First-principles data

Within r2SCAN meta-GGA, CdBe3Te4 in Pmm2 is found to have a mean electron mass of 0.46 electron masses.